ZrPdNiGa (space group F-43m), constrained to the ZrPdNiSn lattice by GGA-PBEsol -> magnetization M 0.00 μ_B/atom
ScHfTi<sub>2</sub>C<sub>4</sub> (space group P2/m) by SevenNet-l3i5 (machine-learned potential) (remark: without LO-TO splitting) -> top zone-centre optical mode 703 cm-1
Zr<sub>3</sub>AlC (space group Pm-3m) by N12 -> Hill-averaged Poisson ratio 0.217, aggregate compressional wave velocity V<sub>P</sub> 7.007 km/s, polycrystalline transverse sound velocity 4.211 km/s, Debye temperature from elastic constants 529.9 K
CuNiGe<sub>4</sub> (space group R-3m) by HSE (remark: without LO-TO splitting) -> top zone-centre optical mode 211 cm-1
YScInN<sub>3</sub> (space group Imm2), -0.5% biaxial strain parallel to (001) by PET-OMat-S (machine-learned potential) -> ΔE vs. the undeformed cell 0.729 meV/atom, average of the two in-plane principal stresses (tension taken as positive) -1.777 GPa
Ag2ZnO2 (space group Ibam) by GGA-PBEsol -> Debye temperature from elastic constants 188.7 K
HfSn<sub>4</sub>S<sub>6</sub>Se<sub>4</sub> (space group P3m1) by PET-OMat-S+D3(BJ) (machine-learned potential) -> E<sub>form</sub> -0.66 eV per atom
HfBaSiO5 (space group C2/c, No. 15) by r²SCAN -> volume per atom 14.2 A^3/atom